crystal & space group & case & functional & remark & result \\
\hline
Sn atom inserted into amorphous Si2N2O & - & defect charge +1, E_F at mid-gap, mean over cells (lowest-energy site in each) & DD-PBE0 on r²SCAN geometries & not checked against measurements; a learned potential made the glass; the guest binds to a flaw of the glass in some cells & solution energy (atomic Sn reference) -0.47 eV \\
Ge atom inserted into amorphous MoN & - & optimized from starting points in the largest free-volume pockets, avg. over sites & r²SCAN & not checked against measurements; a learned potential made the glass; an estimate, as the glass settled further at some sites & incorporation energy with respect to bulk Ge 1.18 eV \\
cubic NbC (niobium(IV) carbide) & Fm-3m, no. 225 & Ga at the Nb position & optB86b-vdW on r²SCAN geometries & not checked against measurements & dissolution energy of Ga with elemental bulk Ga and Nb as reference states 4.04 eV \\
trigonal W2C (tungsten hemicarbide) & P-31m, no. 162 & Fe at the C position, lowest-energy inequivalent site & PBEsol on r²SCAN geometries & not checked against measurements & Fe impurity formation energy, referenced to bulk Fe and diamond 3.51 eV \\